Relaxed structures from a DFT study of an O vacancy near the interface of amorphous Al2O3 on monolayer WSe2

They can include metastable forms and reference structures, such as a clean host or a free molecule. Learned potentials proposed many of the starting structures, and made any amorphous part.

A periodic cell (Al64H8O100Se32W16), relaxed in r2SCAN+rVV10:
220
Lattice="13.1978 0 0 0 11.4296 0 0 0 19.3007" pbc="T T T"
Se 3.95 6.619 1.534
Se 2.292 9.502 1.543
Se 5.601 9.505 1.526
Se 0.665 0.917 1.605
Se 3.947 0.932 1.556
Se 7.261 0.942 1.56
Se 10.558 0.942 1.598
Se 2.291 3.778 1.569
Se 5.603 3.776 1.567
Se 8.898 3.8 1.603
Se 12.184 3.82 1.638
Se 0.635 6.641 1.582
Se 7.263 6.629 1.55
Se 10.55 6.666 1.611
Se 8.911 9.508 1.556
Se 12.194 9.515 1.574
W 3.946 2.833 3.236
W 7.249 2.835 3.248
W 2.309 5.684 3.225
W 5.602 5.69 3.22
W 3.953 8.532 3.186
W 7.243 8.545 3.199
W 0.652 8.556 3.228
W 2.319 11.397 3.234
W 5.602 11.407 3.212
W 8.893 11.406 3.236
W 0.66 2.838 3.264
W 10.539 2.842 3.274
W 8.896 5.702 3.259
W 12.192 5.712 3.28
W 10.549 8.566 3.252
W 12.207 11.406 3.258
Se 0.675 0.924 4.906
Se 3.965 0.924 4.899
Se 7.238 0.921 4.901
Se 10.538 0.92 4.919
Se 2.312 3.793 4.918
Se 5.593 3.792 4.904
Se 8.882 3.793 4.933
Se 12.202 3.793 4.941
Se 3.957 6.643 4.876
Se 0.672 6.651 4.898
Se 7.232 6.662 4.894
Se 10.538 6.671 4.933
Se 2.331 9.475 4.872
Se 5.584 9.491 4.856
Se 8.866 9.492 4.88
Se 12.21 9.505 4.916
H 1.429 7.616 7.035
H 1.725 11.178 7.133
H 9.557 6.242 7.438
O 12.353 0.582 7.675
H 7.457 8.489 7.732
O 6.976 9.334 7.785
O 9.716 10.269 7.761
O 1.493 10.537 7.817
O 1.411 2.218 7.908
O 9.464 5.428 7.938
Al 10.635 0.403 8.05
O 1.34 7.622 8
O 6.873 6.114 8.133
O 4.23 7.49 8.114
O 9.103 1.129 8.224
O 6.619 0.437 8.306
O 11.657 3.221 8.344
O 7.071 3.379 8.316
O 12.045 5.992 8.338
O 12.142 8.96 8.342
O 4.288 1.918 8.399
Al 12.978 2.163 8.448
Al 8.037 10.87 8.364
O 4.394 4.719 8.53
Al 5.33 8.919 8.49
O 4.23 10.285 8.607
Al 13.012 10.555 8.585
Al 5.377 3.28 8.699
Al 12.876 7.381 8.725
Al 10.925 4.731 8.831
Al 7.947 4.95 8.81
Al 5.369 6.289 8.89
Al 5.059 0.398 8.985
Al 2.741 7.312 9.047
Al 10.574 9.434 9.049
Al 2.614 1.997 9.077
Al 8.257 2.325 9.11
Al 2.454 10.263 9.367
O 9.315 3.692 9.535
O 11.359 11.019 9.643
O 5.944 8.001 9.828
O 2.311 5.83 9.867
O 9.761 8.191 9.879
O 2.704 0.463 10.019
O 0.729 10.064 10.026
O 8.354 10.461 10.104
O 13.156 1.713 10.221
Al 3.604 4.592 10.196
O 2.891 8.654 10.217
O 2.472 3.167 10.43
O 5.28 3.362 10.53
O 0.116 7.404 10.475
O 7.728 1.723 10.648
O 5.098 0.602 10.73
O 7.594 5.004 10.661
O 10.64 5.485 10.654
O 4.918 5.901 10.65
Al 11.949 0.698 11.141
Al 1.004 5.953 11.123
Al 8.513 8.937 11.118
Al 9.226 4.413 11.24
O 0.056 4.43 11.26
Al 10.685 7.232 11.283
Al 8.547 0.258 11.447
Al 13.177 9.185 11.381
Al 0.901 2.767 11.501
Al 5.743 7.632 11.503
Al 6.136 1.788 11.553
Al 6.021 4.724 11.59
Al 3.517 0.578 11.665
O 10.233 0.899 11.655
O 11.451 8.833 11.707
O 9.07 7.431 11.979
Al 2.988 8.641 12.008
O 6.887 8.903 12.032
O 10.435 3.446 12.156
Al 11.72 4.697 12.172
O 12.631 10.809 12.241
O 3.604 10.33 12.409
O 1.867 0.978 12.547
O 2.01 6.191 12.494
O 9.064 10.063 12.488
O 7.052 0.407 12.562
O 12.551 1.821 12.642
O 6.438 6.328 12.649
O 4.376 7.764 12.642
O 1.306 8.843 12.553
O 6.598 3.266 12.651
O 11.664 6.45 12.656
O 4.308 1.86 12.8
O 4.507 4.743 13.027
O 1.792 3.434 13.063
O 8.744 5.079 13.13
Al 10.823 9.976 13.072
Al 10.588 1.895 13.22
Al 8.1 6.718 13.17
Al 0.312 0.478 13.475
Al 7.366 9.628 13.613
Al 2.633 5.089 13.715
O 8.73 2.175 13.781
O 12.218 4.265 13.828
Al 5 6.444 13.814
Al 2.737 1.936 13.895
Al 5.196 3.19 13.919
Al 7.951 3.743 13.903
O 10.809 0.055 14.052
Al 7.508 0.975 14.149
Al 3.951 10.357 14.14
Al 11.812 7.045 14.289
Al 1.182 8.95 14.293
Al 0.484 3.533 14.372
O 7.895 8.008 14.361
O 10.976 8.665 14.377
O 5.58 9.936 14.633
O 0.494 10.527 14.712
O 3.566 6.174 14.84
O 7.932 10.846 14.799
O 3.333 0.438 14.872
O 0.943 1.845 14.857
O 6.141 1.788 14.935
O 6.552 4.292 14.867
O 2.881 9.081 14.852
O 10.987 2.299 14.978
O 3.663 3.181 14.956
O 1.411 4.889 15.04
O 0.217 7.622 14.95
Al 11.213 4.041 15.323
O 11.104 5.927 15.479
O 5.848 6.937 15.464
Al 10.646 0.631 15.736
O 9.409 4.157 15.919
Al 7.569 7.619 16.102
Al 10.57 8.926 16.122
O 12.802 3.596 16.247
O 8.964 1.185 16.414
Al 4.399 6.416 16.353
Al 5.771 10.128 16.413
O 12.251 0.507 16.546
O 9.418 7.687 16.535
O 9.935 10.459 16.544
Al 0.201 10.558 16.542
Al 3.22 0.506 16.645
Al 6.626 4.684 16.571
Al 8.244 10.893 16.552
Al 6.087 1.748 16.71
Al 0.288 1.841 16.658
Al 3.625 3.467 16.716
Al 0.891 4.8 16.713
Al 9.661 5.914 16.674
Al 3.034 8.947 16.67
Al 0.192 7.79 16.775
O 7.188 9.199 16.836
O 7.775 5.96 16.892
O 12.158 9.054 16.889
Al 8.973 2.805 17.021
O 4.85 4.779 17
O 1.348 9.155 17.014
O 4.073 10.372 16.974
O 6.601 0.135 17.092
O 1.515 0.486 17.082
O 4.336 1.858 17.166
O 7.16 3.089 17.267
O 2.029 3.611 17.352
O 3.746 7.588 17.373
O 0.378 6.251 17.477
O 10.248 2.846 18.218
O 10.502 5.451 18.152
H 11.409 5.777 18.213
H 11.797 2.358 18.346
O 12.798 2.163 18.397
H 10.435 3.808 18.388
H 13.195 2.878 18.913

A periodic cell (Al128H16O199Se64W32, charge +2), relaxed in HSE06+D3(BJ):
439
Lattice="13.1978 11.4296 0 -13.1978 11.4296 0 0 0 19.3007" pbc="T T T"
Se 0.569 0.802 1.632
Se 2.194 3.666 1.606
Se -6.037 6.514 1.589
Se -2.746 6.547 1.64
Se 0.54 6.525 1.616
Se 3.848 6.51 1.583
Se 7.157 6.517 1.596
Se -7.695 9.386 1.575
Se -4.386 9.397 1.602
Se -1.098 9.397 1.616
Se 2.197 9.383 1.602
Se 5.501 9.39 1.584
Se 8.804 9.399 1.593
Se -9.347 12.24 1.597
Se -6.036 12.249 1.613
Se 0.567 12.229 1.648
Se 3.85 12.242 1.607
Se -2.738 12.255 1.648
Se 7.159 12.253 1.607
Se 10.458 12.255 1.633
Se -7.697 15.089 1.609
Se 2.195 15.088 1.616
Se 5.504 15.088 1.61
Se 8.802 15.107 1.631
Se 0.54 17.947 1.61
Se 3.851 17.932 1.576
Se -2.743 17.973 1.643
Se -1.096 20.831 1.6
Se 2.197 20.81 1.586
Se -1.109 3.7 1.667
Se -4.404 15.101 1.655
Se -1.11 15.124 1.686
W 5.496 5.573 3.25
W -9.343 8.41 3.219
W -6.052 8.427 3.23
W 3.858 8.415 3.232
W 7.147 8.434 3.236
W -7.697 11.286 3.248
W 5.502 17.002 3.247
W 0.549 19.858 3.247
W -2.755 2.726 3.292
W 0.562 2.72 3.28
W -4.401 5.581 3.274
W -1.099 5.594 3.296
W 2.203 5.57 3.255
W -2.746 8.448 3.273
W 0.55 8.428 3.261
W -10.981 11.279 3.257
W -4.401 11.289 3.277
W -1.086 11.286 3.289
W 2.22 11.281 3.271
W 5.505 11.291 3.253
W 8.797 11.292 3.265
W 12.112 11.291 3.274
W -9.356 14.144 3.258
W -6.06 14.142 3.282
W 0.563 14.148 3.296
W 3.85 14.144 3.268
W 7.154 14.148 3.273
W -2.753 14.153 3.31
W -4.405 17.016 3.277
W -1.092 17.023 3.3
W 2.206 17 3.252
W -2.747 19.893 3.259
Se 0.577 0.809 4.908
Se -1.092 3.676 4.941
Se 2.208 3.676 4.927
Se -6.06 6.539 4.903
Se -2.757 6.55 4.929
Se 0.564 6.524 4.921
Se 3.852 6.522 4.9
Se 7.133 6.543 4.905
Se -7.713 9.366 4.875
Se -4.422 9.368 4.897
Se -1.088 9.381 4.928
Se 2.225 9.353 4.893
Se 5.494 9.377 4.887
Se 8.781 9.381 4.896
Se -9.339 12.236 4.911
Se -6.062 12.23 4.923
Se -2.746 12.23 4.939
Se 0.58 12.236 4.923
Se 3.868 12.24 4.921
Se 7.147 12.241 4.918
Se 10.451 12.238 4.926
Se -7.72 15.104 4.91
Se -4.424 15.107 4.934
Se 2.217 15.111 4.933
Se 5.5 15.105 4.917
Se 8.79 15.108 4.939
Se -2.75 18.006 4.902
Se 0.574 17.963 4.917
Se 3.857 17.952 4.893
Se -1.085 20.819 4.913
Se 2.222 20.783 4.88
Se -1.089 15.11 4.955
H -3.369 17.454 7.012
H 1.506 8.194 7.137
H -11.423 11.246 7.145
H 1.611 19.499 7.076
H 1.791 11.183 7.152
H -3.599 6.249 7.421
H -5.716 8.676 7.577
O -3.532 16.728 7.625
O -0.813 12.086 7.713
O 12.37 12.088 7.703
H 7.547 8.516 7.804
O -6.212 9.482 7.78
O -3.413 10.239 7.765
O 9.737 10.305 7.785
O -11.655 10.62 7.837
O -6.201 14.665 7.844
O 1.443 2.271 7.935
O 7.017 9.319 7.887
O 1.553 10.575 7.858
O 1.443 13.695 7.945
O -3.676 5.464 7.963
O 1.425 7.712 7.969
Al -2.527 11.817 8.018
O 1.464 19.181 7.975
O -6.269 6.131 8.127
Al 10.657 11.863 8.054
O -4.067 12.526 8.135
Al -5.125 16.102 8.124
O 4.299 18.954 8.114
O 4.369 7.455 8.208
O -1.038 17.604 8.181
O -1.088 6.074 8.343
O 6.635 11.876 8.303
O 9.139 12.596 8.284
O -6.2 17.382 8.334
O -0.994 20.484 8.335
O -1.477 3.313 8.389
O -0.96 9.027 8.358
Al -5.072 10.88 8.38
Al 8.064 10.918 8.395
O -8.893 13.334 8.376
O 4.344 13.369 8.432
O 7.137 14.832 8.356
Al -0.185 2.234 8.47
O 4.403 4.708 8.507
Al -7.825 8.948 8.499
O -6.45 12.032 8.532
Al -0.18 13.65 8.493
O -1.463 14.764 8.476
O 4.461 16.164 8.529
Al 5.411 8.896 8.614
O -8.881 10.34 8.618
Al -0.131 10.631 8.632
Al -7.802 14.711 8.557
Al -0.142 22.079 8.609
Al -0.234 7.444 8.721
O 4.309 10.267 8.707
Al 5.442 14.73 8.711
Al -2.069 16.349 8.693
Al -0.192 18.946 8.672
Al -5.195 4.986 8.826
Al -2.202 4.82 8.851
Al -5.245 13.528 8.917
Al 5.433 17.74 8.883
Al 5.479 6.225 9.037
Al 2.81 7.379 9.015
Al 5.105 11.845 9.032
Al -2.54 9.453 9.064
Al 10.625 9.474 9.053
Al -8.112 11.877 9.066
Al -10.547 13.448 9.082
Al 2.669 13.474 9.083
Al 2.818 18.792 9.054
Al 8.331 13.814 9.174
O -4.243 15.054 9.268
Al -10.691 10.313 9.377
Al 2.513 10.305 9.412
O -3.835 3.756 9.586
O -1.786 11.053 9.654
O 11.394 11.059 9.651
O 2.29 5.917 9.803
O -7.186 8.037 9.817
O 2.367 17.295 9.827
O -3.328 8.211 9.903
O -3.404 19.682 9.906
O 6.006 7.913 9.96
O -10.417 11.931 10.038
O 2.784 11.941 10.03
O 0.782 21.544 10.028
Al 3.516 4.681 10.084
O 0.791 10.136 10.068
O -4.728 10.453 10.097
O 8.336 10.512 10.119
O 0.019 1.747 10.23
O 2.93 8.68 10.231
O 0.022 13.167 10.247
Al 3.663 16.064 10.181
O 2.965 20.145 10.214
O -7.439 14.612 10.315
O 2.568 3.206 10.431
O 2.525 14.645 10.435
O 0.219 18.855 10.416
O 0.167 7.457 10.487
O 5.335 14.823 10.541
O -2.595 16.849 10.457
O -5.224 13.127 10.645
O 4.96 17.366 10.635
O -5.56 5.076 10.667
O -2.476 5.555 10.659
O 4.963 5.636 10.691
O 7.759 13.17 10.685
O -8.051 12.035 10.806
O 5.173 12.05 10.788
Al -3.875 15.509 10.893
Al 1.044 6.002 11.138
Al -4.581 8.949 11.128
Al 11.984 12.182 11.12
Al 1.067 17.399 11.085
Al 8.604 9.048 11.194
Al -1.164 12.153 11.17
O 0.087 15.887 11.245
Al -2.545 18.663 11.231
Al -3.916 4.528 11.264
O 0.133 4.461 11.275
Al -2.416 7.283 11.297
Al 0.037 20.61 11.34
Al 0.037 9.227 11.394
Al -4.493 11.657 11.446
Al 8.676 11.756 11.426
Al -6.834 13.146 11.445
O -5.356 16.313 11.412
Al -7.397 7.695 11.493
Al 0.962 14.233 11.5
Al 0.944 2.761 11.55
O 10.297 12.504 11.586
Al 6.174 13.307 11.567
Al -7.178 15.873 11.632
Al 6.068 16.212 11.587
Al 5.872 7.838 11.666
O -1.671 8.883 11.739
Al -9.657 12.068 11.71
Al 3.564 12.063 11.676
O -2.86 12.356 11.693
O -1.651 20.198 11.68
O -4.03 7.47 11.996
Al 3.006 8.646 12.015
O -6.217 8.933 12.015
O -4.152 18.909 12.016
Al 3.036 20.146 12.007
O 6.931 9.152 12.124
O -2.784 14.909 12.132
Al -1.456 16.101 12.147
O -2.704 3.567 12.171
Al -1.398 4.755 12.172
O -0.587 22.251 12.213
O 9.305 10.22 12.326
O -0.495 10.851 12.276
O -9.602 10.392 12.436
O 3.604 10.366 12.414
O 2.135 6.168 12.458
O -4.03 10.09 12.484
O -6.012 11.773 12.524
O -11.395 12.471 12.516
O 2.046 17.618 12.464
O 1.343 20.292 12.525
O -0.641 1.861 12.632
O -6.729 6.391 12.635
O -8.777 7.824 12.609
O 4.411 7.809 12.636
O 1.337 8.84 12.578
O 1.916 12.458 12.556
O 6.643 14.761 12.646
Al -5.009 17.567 12.616
O -1.628 17.825 12.579
O -1.429 6.497 12.662
O 6.517 6.565 12.721
O 7.116 11.922 12.675
O -0.601 13.302 12.654
O -6.699 14.435 12.679
O 4.355 13.327 12.814
O -9.023 13.295 12.873
Al 10.948 10.015 12.994
O 4.551 16.219 13.015
O 1.81 3.474 13.096
O 4.684 4.717 13.067
O -4.43 5.179 13.112
Al -2.298 10.012 13.097
O 1.834 14.897 13.057
Al -5.077 6.817 13.151
Al 10.659 13.441 13.162
Al -2.568 13.326 13.256
Al 6.828 10.307 13.404
Al 0.286 0.506 13.46
Al 0.357 11.969 13.504
Al -5.783 9.752 13.577
Al 2.691 5.077 13.737
Al 5.074 6.422 13.748
O 8.816 13.724 13.663
Al 2.679 16.556 13.7
O -0.934 4.298 13.837
O -0.955 15.711 13.811
Al 5.026 17.927 13.784
Al -10.499 13.386 13.921
Al 2.783 13.442 13.882
O -4.43 13.691 13.853
Al 5.263 14.676 13.915
Al 8.013 15.271 13.895
O -4.301 16.825 13.946
O 10.867 11.516 14.007
Al -7.969 14.512 13.95
O -2.338 11.529 14.072
Al -5.715 12.52 14.08
Al -9.256 10.413 14.164
Al 3.78 10.451 14.159
Al -1.438 18.464 14.208
Al -1.364 7.066 14.303
O -5.275 8.105 14.34
Al 1.155 8.974 14.308
Al 7.763 12.528 14.334
O -2.236 20.105 14.286
Al 1.178 20.392 14.26
Al 0.521 3.588 14.412
O -2.174 8.691 14.384
Al 0.523 14.996 14.351
Al -4.886 15.295 14.439
O -7.616 10.01 14.62
O 5.449 10.123 14.589
O 0.516 10.565 14.731
O 7.885 10.779 14.715
O 0.474 21.971 14.667
O 3.665 6.194 14.8
O -10.327 9.11 14.827
O -5.256 10.975 14.789
O 6.586 15.763 14.847
O 3.596 17.652 14.81
O 0.925 1.874 14.856
O 2.848 9.117 14.871
O -9.925 11.891 14.897
O 3.283 11.959 14.895
O 0.949 13.313 14.855
O 6.235 13.257 14.926
O 3.72 14.661 14.943
O 0.172 19.06 14.858
O -2.19 2.33 14.974
O 3.663 3.227 14.969
O 0.227 7.644 14.978
O -7.101 13.146 14.985
O -2.176 13.767 14.995
O -6.561 15.603 14.981
O 1.448 16.343 15.018
O 1.46 4.944 15.063
Al -1.959 4.074 15.307
Al -1.903 15.489 15.34
O -7.326 6.986 15.426
O 5.965 7.015 15.385
O -2.088 5.938 15.471
O -2.062 17.349 15.473
Al 10.668 12.08 15.654
O -3.827 4.174 15.796
Al -2.547 12.08 15.762
O -3.82 15.496 16.009
Al -2.693 20.382 15.988
Al -5.611 7.666 16.06
Al -2.611 8.942 16.115
O 8.825 12.637 16.082
O -0.361 3.627 16.245
O -0.348 15.059 16.244
O -3.967 19.124 16.161
Al 4.49 6.458 16.297
Al 7.446 7.535 16.292
Al 4.429 17.901 16.32
Al -7.422 10.158 16.396
Al 5.703 10.183 16.392
O -3.755 7.697 16.518
O -3.263 10.466 16.495
O 9.883 10.487 16.501
Al 8.186 10.841 16.456
Al -4.949 10.926 16.538
O 12.228 11.931 16.514
Al 6.645 16.15 16.546
Al -3.599 17.351 16.499
Al 0.185 21.997 16.487
Al 0.262 1.84 16.637
Al -3.551 5.924 16.637
Al -10.192 8.972 16.642
Al 0.203 10.587 16.561
O -0.944 11.964 16.565
O -4.154 12.631 16.562
Al 0.278 13.295 16.647
Al 3.637 3.5 16.722
Al 0.924 4.835 16.737
Al 3.029 8.99 16.684
Al -10 11.959 16.66
Al 3.195 12.016 16.666
Al -7.123 13.151 16.75
Al 6.093 13.205 16.685
Al 3.669 14.96 16.699
Al -6.57 16.031 16.673
Al 0.941 16.272 16.697
Al 0.132 19.221 16.683
O -5.411 5.997 16.844
Al 0.195 7.821 16.8
O -5.994 9.234 16.797
O 7.106 9.198 16.76
O -1.124 20.457 16.801
O -1.028 9.09 16.897
Al 8.936 14.23 16.858
O 1.294 20.584 16.933
O 4.87 4.831 17.002
O -9.138 10.393 16.952
O 4.037 10.442 16.961
O 4.887 16.266 16.976
O -5.469 17.355 17.017
O 1.355 9.178 17.051
O -6.583 11.56 17.135
O 6.605 11.571 17.052
O -11.714 11.922 17.067
O 1.502 11.959 17.096
O -8.874 13.309 17.181
O 4.355 13.333 17.15
Al -4.214 14.207 17.232
O 7.17 14.537 17.228
O 3.912 7.691 17.286
O 3.742 19.055 17.33
O 2.067 3.676 17.385
O -6.04 14.462 17.389
O 2.094 15.122 17.35
O 0.379 17.716 17.419
O 0.414 6.289 17.486
O -2.812 17.079 18.047
O -3.023 2.697 18.067
O -2.77 5.318 18.088
H -1.89 17.346 18.087
H -1.43 2.257 18.31
H -2.843 3.64 18.303
H -1.905 5.686 18.278
O -2.899 14.422 18.343
O -0.436 2.129 18.373
O -0.335 13.654 18.405
H -1.308 13.905 18.425
H -2.776 15.395 18.443
H -0.092 2.836 18.93
H 0.147 14.293 18.941
